Computed values

With r²SCAN, we obtain for Pd4Ca2Sb3 (Cmce, no. 64) an interband ε2 at 0.5 eV of 69, an interband ε2 at 0.75 eV of 57, an interband ε2 at 1 eV of 41, an interband ε2 at 1.25 eV of 23, an interband ε2 at 1.5 eV of 16 and an interband ε2 at 2 eV of 11.
With r²SCAN, we obtain for Mn4AlSiC2 (P-6m2) an interband ε2 at 0.5 eV of 34, an interband ε2 at 0.75 eV of 34, an interband ε2 at 1 eV of 26, an interband ε2 at 1.25 eV of 22, an interband ε2 at 1.5 eV of 21 and an interband ε2 at 2 eV of 26.
Calculations on AlAg6MgBa2 (R-3m, no. 166) with r²SCAN yield an interband ε2 at 3 eV of 5.5 and an interband ε2 at 5 eV of 3.9.
With r²SCAN, we obtain for CaRh2Ge2 (P4/nmm) an interband ε2 at 3 eV of 7.8 and an interband ε2 at 5 eV of 6.2.
Calculations on Y4CAsSe2 (P2/m, no. 10) with r²SCAN yield an interband ε2 at 3 eV of 5.0 and an interband ε2 at 5 eV of 8.3.
With r²SCAN, we obtain for GaPtCu2 (P4/mmm, no. 123) an interband ε2 at 3 eV of 12 and an interband ε2 at 5 eV of 6.9.
Calculations on SrPd3In3 (P63/m) with r²SCAN yield an interband ε2 at 3 eV of 7.5 and an interband ε2 at 5 eV of 4.4.
With r²SCAN, we obtain for Ga4InPd3Sr2 (P-4m2, no. 115) an interband ε2 at 3 eV of 5.5 and an interband ε2 at 5 eV of 5.1.
With r²SCAN, we obtain for Cu4Zr2YGe4 (Immm, no. 71) an interband ε2 at 0.5 eV of 44, an interband ε2 at 0.75 eV of 26, an interband ε2 at 1 eV of 19, an interband ε2 at 1.25 eV of 18, an interband ε2 at 1.5 eV of 20 and an interband ε2 at 2 eV of 22.
With r²SCAN, we obtain for C15 Mo2Hf an interband ε2 at 0.5 eV of 22, an interband ε2 at 0.75 eV of 21, an interband ε2 at 1 eV of 38, an interband ε2 at 1.25 eV of 43, an interband ε2 at 1.5 eV of 46 and an interband ε2 at 2 eV of 40.
Calculations on ScAgSn (F-43m) with r²SCAN yield an interband ε2 at 3 eV of 15 and an interband ε2 at 5 eV of 7.8.
Calculations on CaZnAl (R-3m) with r²SCAN yield an interband ε2 at 3 eV of 9.3 and an interband ε2 at 5 eV of 5.3.
With r²SCAN, we obtain for SnHf2C (R3m, no. 160) an interband ε2 at 0.5 eV of 15, an interband ε2 at 0.75 eV of 23, an interband ε2 at 1 eV of 19, an interband ε2 at 1.25 eV of 15, an interband ε2 at 1.5 eV of 16 and an interband ε2 at 2 eV of 16.
Calculations on Ca7Ni4Si13 (P4/m) with r²SCAN yield an interband ε2 at 3 eV of 14 and an interband ε2 at 5 eV of 8.5.
Calculations on PbPdMg5 (P4/mmm, no. 123) with r²SCAN yield an interband ε2 at 3 eV of 11 and an interband ε2 at 5 eV of 3.0.
With r²SCAN, we obtain for Al3Zn3Sc2 (Pm, no. 6) an interband ε2 at 3 eV of 14 and an interband ε2 at 5 eV of 11.
Calculations on Nb4TaSe2S2 (C2/m, no. 12) with r²SCAN yield an interband ε2 at 0.5 eV of 71, an interband ε2 at 0.75 eV of 50, an interband ε2 at 1 eV of 35, an interband ε2 at 1.25 eV of 23, an interband ε2 at 1.5 eV of 18 and an interband ε2 at 2 eV of 20.
Calculations on Cu5PdBaP2 (P4/mmm, no. 123) with r²SCAN yield an interband ε2 at 3 eV of 8.9 and an interband ε2 at 5 eV of 5.4.
Calculations on LaYPd2 (P21/m) with r²SCAN yield an interband ε2 at 3 eV of 12 and an interband ε2 at 5 eV of 7.4.
With r²SCAN, we obtain for AgCu2 (I4/mmm, no. 139) an interband ε2 at 3 eV of 4.7 and an interband ε2 at 5 eV of 5.0.
Calculations on Au4ZrSc5 (P4/mmm, no. 123) with r²SCAN yield an interband ε2 at 3 eV of 7.9 and an interband ε2 at 5 eV of 6.5.
With r²SCAN, we obtain for Mg3Au2Bi (P4/mmm) an interband ε2 at 0.5 eV of 96, an interband ε2 at 0.75 eV of 45, an interband ε2 at 1 eV of 26, an interband ε2 at 1.25 eV of 35, an interband ε2 at 1.5 eV of 29 and an interband ε2 at 2 eV of 13.
With r²SCAN, we obtain for InVTi6 (R-3m, no. 166) an interband ε2 at 0.5 eV of 41, an interband ε2 at 0.75 eV of 33, an interband ε2 at 1 eV of 28, an interband ε2 at 1.25 eV of 28, an interband ε2 at 1.5 eV of 24 and an interband ε2 at 2 eV of 21.
Calculations on RuCoLa2Si2 (P-4m2, no. 115) with r²SCAN yield an interband ε2 at 3 eV of 13 and an interband ε2 at 5 eV of 7.7.